Compound, System, Functional, Remark, "log10 of the site-normalized net reaction rate in s⁻¹ at 150 °C, with competing channels neglected", "log10 of the site-normalized net reaction rate in s⁻¹ at 250 °C, with competing channels neglected", "log10 of the site-normalized net reaction rate in s⁻¹ at 350 °C, with competing channels neglected"
amorphous HfO2 with 6.7 OH per nm², "reaction O-H* + LaCp3 → O-La(C5H5)2* + CpH (LaCp3 = tris(cyclopentadienyl)lanthanum) at a full inhibitor layer of (dimethylamino)trimethylsilane (bound by SiMe3(NMe2) + H* → SiC3H9* + C2H7N; 2.5 per nm²), less one molecule per cell,, 1.19 nm² cell, gas at 10 Pa", transition-state theory on optB88-vdW//r²SCAN+rVV10, not checked against measurements; one patch of a glass that a learned potential made; with estimated vibrations, 0.8, 2.2, 1.5